Computed values

At the DFT-PBEsol level, the (11-20) surface of Si3C (R3m) (16.5 Å film) shows a surface energy γ of 0.84 J m-2.
At the PW91 level, the (11-20) surface of ScInN2 (P3m1) (7.1 Å film) (remark: doubtful: it includes the strain energy of another functional's geometry) shows a surface energy γ of 1.42 J m-2.
According to SevenNet-l3i5 (machine-learned potential), the (10-10) face of L11 CuNi (5.0 Å thick layer) has a surface energy γ of 1.83 J m-2.
According to PW91, the (110) face of L10 AgAu (10.3 Å thick layer) has a surface energy γ of 1.10 J m-2.
According to DFT (LDA), the (311) face of Al2Pd (Fm-3m, No. 225) (3.6 Å thick layer) (remark: doubtful: it includes the strain energy of another functional's geometry) has a surface energy γ of 1.76 J m-2.
At the DFT (LDA) level, the (001) surface of Mn2ZnS3 (Immm) (21.4 Å film) (remark: not the ground state; doubtful: it includes the strain energy of another functional's geometry) shows a surface energy γ of 0.98 J m-2.
Measurements on the (110) surface of InP (F-43m) find a surface energy of 0.86 J/m² (single crystal, (110) face, indentation bend fracture). At the PET-OMat-S (machine-learned potential) level, the (110) surface of zinc-blende InP (F-43m) (4.2 Å film) shows a surface energy γ of 0.47 J m-2.
According to DFT-PBEsol, the (010) face of CoFe2 (Fmmm, No. 69) (9.9 Å thick layer) has a surface energy γ of 2.74 J m-2.
According to MS2, the (11-20) face of ordered InAs0.5Sb0.5 (P3m1, No. 156) (4.4 Å thick layer) (remark: doubtful: it includes the strain energy of another functional's geometry) has a surface energy γ of 0.38 J m-2.
According to DFT-PBE, the (11-20) face of CoCuNb2Sn2 (P3m1, No. 156) (6.5 Å thick layer) (remark: doubtful: it includes the strain energy of another functional's geometry) has a surface energy γ of 1.35 J m-2.
At the PET-OMat-S (machine-learned potential) level, the (11-20) face of ordered In0.5Ga0.5Te (R-3m, No. 166) (4.2 Å thick layer) shows a surface energy γ of 0.05 J m-2.
At the PBE+D4 level, the (110) surface of alpha-CsCl (Pm-3m) (11.2 Å film) (remark: doubtful: it includes the strain energy of another functional's geometry) shows a surface energy γ of 0.21 J m-2.
At the PET-OMAD-S (machine-learned potential) level, the (10-10) face of wurtzite indium(III) nitride (P63mc, No. 186) (6.1 Å thick layer) shows a surface energy γ of 1.25 J m-2.
At the rigid-ion Morse (force field) level, the (110) face of zirconium orthosilicate (I41/amd, No. 141) (4.7 Å thick layer) shows a surface energy γ of 2.25 J m-2.
At the PET-OMAD-S (machine-learned potential) level, the (100) face of Pb4Se5Sn (I4/mmm, No. 139) (8.5 Å thick layer) shows a surface energy γ of 0.33 J m-2.
At the DFT-PBE level, the (110) face of HfTi2 (C2/m, No. 12) (8.6 Å thick layer) (remark: doubtful: it includes the strain energy of another functional's geometry) shows a surface energy γ of 1.92 J m-2.
According to PET-OMat-S (machine-learned potential), the (001) surface of NiAsSe (P213) (11.8 Å film) has a surface energy γ of 0.44 J m-2.
At the PET-OMAD-S+D3(BJ) (machine-learned potential) level, the (11-20) face of wurtzite cuprous chloride (3.8 Å thick layer) shows a surface energy γ of 0.35 J m-2.
According to rSCAN, the (001) face of ordered In0.5Ga0.5Bi (P42/nmc, No. 137) (4.9 Å thick layer) (remark: doubtful: it includes the strain energy of another functional's geometry) has a surface energy γ of 0.17 J m-2.
At the PET-OMat-S (machine-learned potential) level, the (001) face of NbW2 (I4/mmm, No. 139) (19.4 Å thick layer) shows a surface energy γ of 4.17 J m-2.
At the PW91 level, the (10-10) face of NiAs-type BiRh (14.5 Å thick layer) (remark: doubtful: it includes the strain energy of another functional's geometry) shows a surface energy γ of 0.75 J m-2.
According to DFT (LDA), the (100) face of CoGa3 (P42/mnm, No. 136) (9.4 Å thick layer) (remark: doubtful: it includes the strain energy of another functional's geometry) has a surface energy γ of 1.90 J m-2.
At the DFT-PBE level, the (001) face of AuITe (P21/c, No. 14) (10.7 Å thick layer) (remark: doubtful: it includes the strain energy of another functional's geometry) shows a surface energy γ of 0.16 J m-2.
At the MACE-MPA-0 (machine-learned potential) level, the (11-20) face of CuZn (R-3m, No. 166) (3.9 Å thick layer) shows a surface energy γ of 1.13 J m-2.